Simulation summary

[transition-state theory on r2SCAN+rVV10] bare Cu(111) surface, SiH3(NSi2H6) adsorbed on a full inhibitor layer of butanethiol (bound by BuSH → C4H9S* + ½ H2; 6.1 per nm²), less one molecule per cell,, in-plane cell area 1.48 nm² (remark: not checked against measurements; with estimated vibrations): Arrhenius desorption activation energy of the intact molecule at 250 °C = 0.36 eV, log10(ν_des / s⁻¹) for desorption of the intact molecule at 250 °C = 16.1, log10[k_des,mol (s⁻¹)] at 150 °C = 11.8, log10[k_des,mol (s⁻¹)] at 250 °C = 12.6
[transition-state theory on rev-vdW-DF2//r2SCAN+rVV10] bare W(110) surface, H2O adsorbed on a full inhibitor layer of aniline (bound by aniline → C6H6N* + ½ H2; 2.7 per nm²), in-plane cell area 1.48 nm² (remark: r2SCAN+rVV10 missed its lab check on layers' densities and losses): Arrhenius desorption activation energy of the intact molecule at 250 °C = 0.25 eV, log10[k_des,mol (s⁻¹)] at 150 °C = 12.3, log10[k_des,mol (s⁻¹)] at 250 °C = 12.8
[transition-state theory on HSE06-D3(BJ)//r2SCAN+rVV10] amorphous MoO3 with 4.1 OH per nm² (a model of molybdenum's native oxide), carrying the product of O-H* + Mo(NtBu)2(NMe2)2 → O-Mo(NtBu)2(NMe2)* + HNMe2, H2 adsorbed, 1.46 nm² cell (remark: not checked against measurements; one patch of a glass that a learned potential made): Arrhenius desorption activation energy of the intact molecule at 250 °C = 0.02 eV, log10[k_des,mol (s⁻¹)] at 150 °C = 12.7, log10[k_des,mol (s⁻¹)] at 250 °C = 12.8, log10[k_des,mol (s⁻¹)] at 350 °C = 12.8, log10[k_des,mol (s⁻¹)] at 450 °C = 12.8
[transition-state theory on ωB97M-V//r2SCAN+rVV10] amorphous HfO2 surface bearing 6.7 OH groups per nm², (cyclopentadienyl)trimethoxohafnium adsorbed on a full inhibitor layer of aniline (bound by aniline + OH* → C6H6N* + H2O; 4.2 per nm²), in-plane cell area 1.19 nm² (remark: not checked against measurements; one patch of a glass that a learned potential made; with estimated vibrations): Arrhenius desorption activation energy of the intact molecule at 250 °C = 0.70 eV, log10[k_des,mol (s⁻¹)] at 150 °C = 9.9, log10[k_des,mol (s⁻¹)] at 250 °C = 11.6, log10[k_des,mol (s⁻¹)] at 350 °C = 12.6
[transition-state theory on HSE06-D3(BJ)//r2SCAN+rVV10] ZnO(0001) (wurtzite, hydroxylated, bridging OH 5.6/nm²), MoCl5 adsorbed on a full inhibitor layer of aniline (bound by aniline + OH* → C6H6N* + H2O; 4.9 per nm²), less one molecule per cell,, in-plane cell area 1.44 nm² (remark: not checked against measurements; its electronic state is in doubt; the adsorbed precursor is ionized, so this holds only at about one per cell; the polar slab has an unscreened field; with estimated vibrations): Arrhenius desorption activation energy of the intact molecule at 400 °C = 0.88 eV, log10[k_des,mol (s⁻¹)] at 250 °C = 8.0, log10[k_des,mol (s⁻¹)] at 400 °C = 10.0, log10[k_des,mol (s⁻¹)] at 550 °C = 11.1
[transition-state theory on r2SCAN+rVV10] bare Ru(0001) surface, bis(acetylacetonato)dicarbonylruthenium adsorbed on a full inhibitor layer of acetylacetone (enol) (bound by Hacac → C5H7O2* + ½ H2; 2.5 per nm²), in-plane cell area 1.57 nm² (remark: not checked against measurements; the adsorbed precursor has a lower state, perhaps behind a barrier; the inhibitors move aside, over an unknown barrier; with estimated vibrations): Arrhenius desorption activation energy of the intact molecule at 250 °C = 1.30 eV, log10(ν_des / s⁻¹) for desorption of the intact molecule at 250 °C = 20.4, log10[k_des,mol (s⁻¹)] at 150 °C = 4.9, log10[k_des,mol (s⁻¹)] at 250 °C = 7.8, log10[k_des,mol (s⁻¹)] at 350 °C = 9.8
[transition-state theory on HSE06-D3(BJ)//r2SCAN+rVV10] amorphous SiO2 surface bearing 4.1 OH groups per nm², tris(cyclopentadienyl)lanthanum adsorbed on a full inhibitor layer of (dimethylamino)trimethylsilane (bound by SiMe3(NMe2) + H* → SiC3H9* + C2H7N; 2.8 per nm²), in-plane cell area 1.45 nm² (remark: not checked against measurements; one patch of a glass that a learned potential made; the slab has a lower form; with estimated vibrations): Arrhenius desorption activation energy of the intact molecule at 250 °C = 0.83 eV, log10[k_des,mol (s⁻¹)] at 150 °C = 7.7, log10[k_des,mol (s⁻¹)] at 250 °C = 9.6, log10[k_des,mol (s⁻¹)] at 350 °C = 10.8
[transition-state theory on r2SCAN+rVV10] (0001) face of 4H-SiC with a single OH on every outermost silicon, tetrakis(ethylmethylamido)hafnium adsorbed, in-plane cell area 1.80 nm² (remark: not checked against measurements; on the hexagonally stacked one of this polytype's two terraces): Arrhenius desorption activation energy of the intact molecule at 250 °C = 0.70 eV, log10(ν_des / s⁻¹) for desorption of the intact molecule at 250 °C = 19.7, log10[k_des,mol (s⁻¹)] at 150 °C = 11.3, log10[k_des,mol (s⁻¹)] at 250 °C = 12.9
[transition-state theory on rev-vdW-DF2//r2SCAN+rVV10] bare Mo(110) surface, Mo(CO)6 adsorbed on a full inhibitor layer of octylphosphonic acid (bound by OctPO3H2 → PC8H18O3* + ½ H2; 5.9 per nm²), less one molecule per cell,, in-plane cell area 1.54 nm² (remark: not checked against measurements; the reference layer relaxed to a lower form; with estimated vibrations): Arrhenius desorption activation energy of the intact molecule at 250 °C = 0.39 eV, log10[k_des,mol (s⁻¹)] at 150 °C = 11.7, log10[k_des,mol (s⁻¹)] at 250 °C = 12.7
[transition-state theory on ωB97M-V//r2SCAN+rVV10] amorphous Al2O3 with 7.2 F per nm², tricarbonyl(trimethylenemethane)ruthenium adsorbed on a full inhibitor layer of (dimethylamino)trimethylsilane (bound by SiMe3(NMe2) → SiMe3(NMe2)*; 0.9 per nm²), 1.11 nm² cell (remark: not checked against measurements; one patch of a glass that a learned potential made; the slab has a lower form; with estimated vibrations): Arrhenius desorption activation energy of the intact molecule at 250 °C = 0.83 eV, log10[k_des,mol (s⁻¹)] at 150 °C = 7.6, log10[k_des,mol (s⁻¹)] at 250 °C = 9.5, log10[k_des,mol (s⁻¹)] at 350 °C = 10.8
[transition-state theory on optB88-vdW//r2SCAN+rVV10] bare TiN(100), tricarbonyl(cycloheptatriene)molybdenum adsorbed on a full inhibitor layer of 3-hexyne (bound by hexyne → C6H9* + ½ H2; 2.8 per nm²), 1.78 nm² cell (remark: not checked against measurements; with estimated vibrations): Arrhenius desorption activation energy of the intact molecule at 250 °C = 0.67 eV, log10[k_des,mol (s⁻¹)] at 150 °C = 9.9, log10[k_des,mol (s⁻¹)] at 250 °C = 11.4, log10[k_des,mol (s⁻¹)] at 350 °C = 12.5
[transition-state theory on HSE06-D3(BJ)//r2SCAN+rVV10] Si0.5Ge0.5(100), with OH on each dimer's Si and H on its Ge, on alternate sides of the row, MoO2Cl2 adsorbed, 1.22 nm² cell (remark: not checked against measurements; a lower, reacted state exists; one random arrangement of the alloy): Arrhenius desorption activation energy of the intact molecule at 250 °C = 0.95 eV, log10[k_des,mol (s⁻¹)] at 150 °C = 6.4, log10[k_des,mol (s⁻¹)] at 250 °C = 8.5, log10[k_des,mol (s⁻¹)] at 350 °C = 10.0, log10[k_des,mol (s⁻¹)] at 450 °C = 11.0